Simulation summary

* interstitial Pt in a-SiCN:H with 39 at.% H, +2 charge state, Fermi level at the middle of the gap, averaged over supercells using the most stable site in each: PBEsol on r²SCAN geometries (remark: not checked against measurements; the glass is a bond-switching model; the glass settled further in some cells) solution energy (against bulk Pt) 3.44 eV, solution energy (against a free Pt atom) -2.98 eV
* amorphous indium zinc oxide with an atomic In:Zn ratio of 1:2, O atom (bonded to 1 In and 3 Zn; 3.67 Å from the defect) at an O vacancy holding one H (charge +1; as H on metal; the missing O was bonded to 1 In and 3 Zn; nearest metals Zn at 1.9 Å, Zn at 1.9 Å, In at 2.4 Å, Zn at 2.8 Å and In at 3.0 Å): r²SCAN (remark: such values missed their lab check; a learned potential made the glass; includes a lasting rearrangement of the glass) quadrupole coupling C_Q of ¹⁷O 2.29 MHz, field-gradient asymmetry η 0.29
* hydroxylated (111) surface of bixbyite-type In2O3 with a bridging OH coverage of 3.4 nm⁻², Hf atom (in C8H25HfN4; bonded to 4 N, and to 2 O of the surface) of reacted Hf(NMe2)4 (turned into C8H25HfN4 (with H from the slab, on In and O)), coverage = 0.56/nm2: HSE06 ΔSCF on r²SCAN+rVV10 geometries (remark: its lab check passed, but had no case like this; its calibration, in a metal, may not carry over; other products may be lower; less sure for a transition metal in a compound) core-level Hf 4f7/2 binding energy (from the vacuum level of the adsorbate-free surface, calibrated to one measured line) 20.01 eV
* SiO2 on polar GaN surfaces, Si atom (bonded to 3 O at 1.60 to 1.97 Å and 1 Si at 2.39 Å; 0.9 Å from the defect's centre; 2.0 Å into the amorphous SiO2 from the interface at the N face (000-1) of GaN) at an O vacancy (charge 0; 2.7 Å into the amorphous SiO2 from the interface at the N face (000-1) of GaN) in a stack: HSE06 ΔSCF (remark: atoms' shifts narrowly missed their lab check; one small model of the interface; the frozen core made Si's shifts 12% too large in test molecules) core-level Si 2p binding-energy shift (relative to the mean line inside the amorphous SiO2 without the defect) -0.09 eV